Simulation summary

Task: estimate the PBE0-D3(BJ) result for the gas-phase reaction MoCpEt(CO)3 → MoCpH(CO)3 + C2H4 (remark: not checked against measurements).
Answer: reaction enthalpy at 298 K 58.3 kJ/mol and ΔrS(298 K, 1 bar) 172 J/(mol K)

Q: What does LAK on r2SCAN geometries give for an O atom (bonded to 1 In and 3 Zn; 3.18 Å from the defect) at an O vacancy holding two H (charge +2; as one H on metal and a hydroxyl; the missing O was bonded to 2 In and 2 Zn; nearest metals Zn at 1.9 Å, In at 2.0 Å, In at 2.3 Å, Zn at 3.0 Å and Zn at 3.5 Å) in amorphous In-Zn-O with In:Zn = 1:2 (remark: such values missed their lab check; a learned potential made the glass)?
A: The C_Q (e²qQ/h) of ¹⁷O is 2.01 MHz.

Q: What does optB86b-vdW on r2SCAN geometries give for Si diffusing by the vacancy mechanism in Ta$_2$N (tantalum heminitride) (P$\bar{3}$1m, trigonal) (Ta-site species + V_Ta pair, chemical-potential range cut off by elemental precipitation or spontaneous vacancies, stability against other compounds not imposed) (remark: the same calculation in r2SCAN missed its lab check; diffusion in real samples may be far faster)?
A: The diffusion activation energy at the equilibrium vacancy concentration under Ta-rich conditions is 5.06 eV and the diffusion activation energy at the equilibrium vacancy concentration under N-rich conditions is 3.51 eV.

Q: What does PBEsol give for r-TiO$_2$ (rutile phase) ((111) film at -3% biaxial strain, space group Cm, the ideal rutile cell's axes a ≤ b, single domain at 0 K and fixed strain) (remark: the same calculation in r2SCAN+rVV10 missed its lab check; functionals disagree over twofold along one direction; functionals disagree on how polar it is; the cell is polar, so this may be a frozen ferroelectric's response; undoped rutile TiO2 comes out much too soft)?
A: The mean static dielectric constant ε$_0$ is 125, the out-of-plane static dielectric constant is 150, the static dielectric constant along a is 112, the b-axis static dielectric constant is 112 and the zero-frequency relative permittivity for E ∥ c is 151.

Q: What does HSE06+D3(BJ)//r2SCAN+rVV10 give for a supported In_6 cluster on bare α-Al$_2$O$_3$(0001) (lowest-energy structure found, unreacted with the surface) (remark: the same calculation in r2SCAN+rVV10 missed its lab check; the flat form isn't level)?
A: The E$_b$ = [n E$_{adatom}$/slab − E$_{cluster}$/slab − (n − 1) E$_{slab}$]/n is 0.57 eV, the cohesive energy per atom of the adsorbed cluster, including its bonding to the surface, vs. free atoms (positive = bound) is 2.31 eV and the E_4 + E_2 − E$_N$ (adsorbed clusters, N the total number of atoms) is 0.68 eV.

Task: estimate the r2SCAN result for an In atom (bonded to 6 O; to 5 O without the defect; 3.81 Å from the defect) at an O vacancy holding one H (charge +1; as H on metal; the missing O was bonded to 2 Ga and 1 Zn; nearest metals Ga at 1.7 Å, Zn at 1.9 Å, Ga at 2.1 Å, Ga at 2.9 Å and In at 3.5 Å) in amorphous indium gallium zinc oxide with an atomic ratio of In:Ga:Zn = 1:3:2 (remark: such values missed their lab check, which had only other elements; a learned potential made the glass).
Answer: QCC C_Q for In-115 174 MHz and asymmetry η$_Q$ of the quadrupole coupling tensor 0.83

Task: estimate the r2SCAN+rVV10 result for the reaction O-H* + Hf(MeCp)2Me(OMe) → O-Hf(MeCp)2Me* + MeOH (Hf(MeCp)2Me(OMe) = methoxo(methyl)bis(methylcyclopentadienyl)hafnium) on a-HfO$_2$ with an OH site density of 6.7 sites/nm² (1.19 nm² surface unit cell) (remark: this method missed its lab check on barriers; a lower path may exist; one patch of a glass that a learned potential made).
Answer: activation barrier from the adsorbed state 0.85 eV and energy of the transition state with respect to the separated reactants -0.71 eV

Q: What does r2SCAN+rVV10 give for the reaction Mo(CO)6 → Mo(CO)5* + CO at a full inhibitor layer of 1,2,4-triazole (bound by triazole + NH2* → C2H2N3* + NH3; 3.4 per nm²), less one molecule per cell, on a-Si$_3$N$_4$ surface bearing 4.3 NH$_2$ groups and 4.3 NH groups per nm² (1.16 nm² surface unit cell) (remark: one patch of a glass that a learned potential made; the slab has a lower form)?
A: The length of the reacting Mo–N bond in the transition-state structure is 3.11 Å and the length of the reacting Mo–C bond in the transition-state structure is 2.96 Å.